Within r2SCAN, TiTa4W3 (Pmmm) is found to have a surface energy of the lowest termination of the easiest face of 2.26 J/m² and a work function of the lowest termination of the easiest face of 4.46 eV.